Calculated properties

adsorbed XeF₂ on the NH-terminated TiN(111) surface, with NH groups occupying all of the next N positions, coverage 1.08 per nm², reacted: split into Xe (unbound) and 2 × F (on Ti), 2 Xe-F bonds opened
functional: rev-vdW-DF2
remark: an idealized termination
shortest bond from adsorbate F to surface Ti: 1.85 Å